formula & space group & system & method & remark & result \\
\hline
GeSi$_{5}$C$_{6}$ & Pmm2 & - & PET-OMAD-S (machine-learned potential) & - & mean atomic volume 10.6 Å3/atom \\
Ti$_{2}$SiO$_{6}$ & C2 & - & DFT (r2SCAN) & - & mean atomic volume 16.2 Å3/atom \\
wurtzite aluminum monophosphide & - & (0001)-plane biaxial strain: +1% & DFT (PBEsol) & - & mean atomic volume 20.7 Å3/atom \\
InSn$_{3}$N & Pm$\bar{3}$m & - & HISS & - & frequency of the lowest Γ-point optical mode (negative values denote imaginary frequencies) -265.5 cm⁻¹ \\
CdSbCl & P2$_{1}$/m & - & optB88-vdW & - & frequency of the lowest Γ-point optical mode (negative values denote imaginary frequencies) 25.08 cm⁻¹ \\
SbSeCl & C2/m & - & HSE06+D3 & without LO-TO splitting & ω$_{max}$(Γ) 242 cm⁻¹ \\
Sc3ZrO & Pm-3m & - & DFT (PBEsol) & - & VRH Poisson's ratio 0.310; polycrystalline longitudinal elastic wave velocity v$_{l}$ 5.814 km/s; v$_{t}$ (polycrystal) 3.050 km/s; elastic-constant Debye temperature T$_{D}$ 388.8 K \\
SnAgBr$_{3}$ & P1 & at the lattice parameters of AgSnCl$_{3}$ & DFT (PBEsol) & - & average ε$_{∞}$ 5.612; long-wavelength refractive index n$_{∞}$ averaged over polarisation directions 2.369 \\